Computed values

MnNi2Al (Fm-3m); HISS; computed bandgap energy 0.00 eV
Ni4HgSb (C2/m); MACE-MPA-0 (machine-learned potential); E_form 0.09 eV/atom
ordered Zr0.5Ti0.5Si (Pmn21); PBEsol+DMFT; long-time d-shell moment in the paramagnet (maximum over sites) 0.055 μ_B; maximum short-time (τ = 0) d-shell moment 1.631 μ_B; ratio of the quasiparticle effective mass to the band mass 1.079
Re4S4Te3Se (R3m), +0.5% isotropic strain within the (0001) plane; PET-OMat-S (machine-learned potential) (remark: without LO-TO splitting); ω_max(Γ) 437 cm⁻¹
PdGe2 (Pnnm); HSE12s; electronic density of states near the Fermi level (within about 0.2 eV) 0.310 states/eV per atom
Ti2CoAl3 (R-3m), on the lattice of Ti2AgAl3; GGA-PBEsol; electronic density of states near the Fermi level (within about 0.2 eV) 1.116 states/eV per atom
Gd3ScN (Pm-3m); MACE-MPA-0 (machine-learned potential); volume 24.0 Å³ per atom
BaCuAlSi2 (I-4m2); r2SCAN+SOC; volume 19.8 Å³ per atom
Sr2SCl2 (P-3m1); r2SCAN+D3(BJ); electron effective mass 0.57 mₑ
CdAlSiN3 (P21); HSEsol; computed minimum direct band gap 4.246 eV
TaWRu4Rh2 (C2/m); GGA-PBEsol; incompressibility 319 GPa
NbCoGa2 (P4/mmm), -3% strain along the [100] axis, no transverse cell relaxation; GGA-PBEsol; electronic density of states near the Fermi level (within about 0.2 eV) 0.514 states/eV per atom; average electron speed at the Fermi level 3.914 10⁵ m/s; spin polarization P close to the Fermi level 15.84 %; largest on-site spin moment 0.302 μ_B; ΔE vs. the undeformed cell 10.87 meV per atom; uniaxial stress (tension positive) -8.789 GPa
GeSi6C (R3m), +1.6% uniaxial deformation along [1-100]; GGA-PBEsol; electronic density of states near the Fermi level (within about 0.2 eV) 0.054 states/eV per atom; ΔE vs. the undeformed cell 2.057 meV per atom; uniaxial stress (tension positive) 2.304 GPa
Hg6Se4TeS (Cm); PBEsol+D3(BJ) (remark: doubtful: it includes the strain energy of another functional's geometry); E_form -0.15 eV/atom
BeCd2ZnS4 (R3m); r²SCAN; unit-cell edge length a 3.868 Å; unit-cell edge length c 38.95 Å; density 4.219 g/cm3; mean nearest-neighbour distance 2.325 Å
AcCuSeO6 (P312), at the lattice parameters of AcCuTeO6; AM05+U; magnetic moment 0.22 μ_B/atom